Calculated properties

When VMoB2 [Cm] is calculated with r2SCAN, the D(E) averaged from about 0.4 eV below to about 0.4 eV above E_F is 0.426 states/eV per atom and the configurational energy (Amm2 ordering taken as zero) is 14.55 meV per atom.

We ran r2SCAN on Fe₄Co₄SiGe₃ [Pm] and found that its D(E) averaged from about 0.4 eV below to about 0.4 eV above E_F is 0.619 states/eV per atom, its near-E_F spin polarization is -48.43 % and its maximum local spin moment is 2.850 Bohr magnetons.

We ran HSE06 on YPdSb₂ [P4/nmm] and found that its D(E) averaged from about 0.4 eV below to about 0.4 eV above E_F is 0.437 states/eV per atom.

We ran LDA on MnCoNi₂ [Pmmm] (-1.5% (001) biaxial strain) and found that its D(E) averaged from about 0.4 eV below to about 0.4 eV above E_F is 1.388 states/eV per atom and its maximum local spin moment is 2.438 Bohr magnetons.

When Y₂Co₄SiGe [Amm2] (spin-unpolarized) is calculated with PBEsol, the D(E) averaged from about 0.4 eV below to about 0.4 eV above E_F is 0.775 states/eV per atom and the energy relative to the ferromagnetically initialized state is -0.04 meV per Co atom.

We ran rMS-RPBEl on ZrTeSe [P3̄m1] and found that its D(E) averaged from about 0.4 eV below to about 0.4 eV above E_F is 0.257 states/eV per atom.

We ran optB86b-vdW on divanadium carbide [Pnma] and found that its D(E) averaged from about 0.4 eV below to about 0.4 eV above E_F is 0.582 states/eV per atom.

We ran r2SCAN on LaCu₂O₄ [I4₁/a] (remark: doubtful: the cell's symmetry or starting geometry may have kept it from a lower structure) and found that its D(E) averaged from about 0.4 eV below to about 0.4 eV above E_F is 0.215 states/eV per atom and its near-E_F spin polarization is 79.84 %.